{"formula": "tetragonal yttrium vanadium oxide (YVO4)", "sg": "I4_1/amd", "case": "As dopant on a vanadium site (As_V), substitution level 1/8", "xc": "DFT-HSE06", "remark": "doubtful: it includes the strain energy of another functional's geometry", "ΔE_sub [eV]": 3.87}
{"formula": "orthorhombic intermetallic Au6AgBi5In4", "sg": "Fmmm", "xc": "HISS", "theoretical energy band gap [eV]": 0.00}
{"formula": "Pd8Cu2In", "sg": "C2/m", "case": "(100) surface, 13.2 Å film", "xc": "HSEsol", "work function φ [eV]": 4.87}
{"formula": "orthorhombic cesium palladium cobalt sulfide (Cs2Pd2CoS4)", "sg": "Fmmm", "case": "neutral vacancy on the Co sublattice (VCo), pure-element reservoirs, 36-atom supercell", "xc": "DFT-HSE06", "remark": "doubtful: it includes the strain energy of another functional's geometry", "defect formation enthalpy ΔH_f [eV]": 2.64}